DFT results

1. TaPt2Pd (space group Pmmn), (001) surface, 14.5 Å film: DFT-r2SCAN mean nearest-neighbour (NN) spacing 2.713 Å, film thickness measured between the outermost atomic centers 12.75 Å, minimum nearest-neighbour distance 2.661 Å